DFT results

V-Cr compound V₃Cr (P4/mmm, tetragonal), (110) slab, 4.1 Å film / DFT-r2SCAN / work function φ: 4.7 eV
Sc-Zr-Zn compound Sc₄ZrZn (P4/mmm, tetragonal), (110) slab, 9.1 Å film / HISS / work function φ: 3.0 eV